Computed values

| formula | symmetry | theory | result |
|---|---|---|---|
| CaRuO3 | R-3 | DFT (r2SCAN) | elastic tensor component C15 6.4 GPa |
| orthorhombic Zn3Au4Y2 | Cmce | DFT (r2SCAN) | mean net atomic charge of Y from Bader analysis 1.81 e; mean net atomic charge of Au from Bader analysis -1.12 e; mean net atomic charge of Zn from Bader analysis 0.28 e |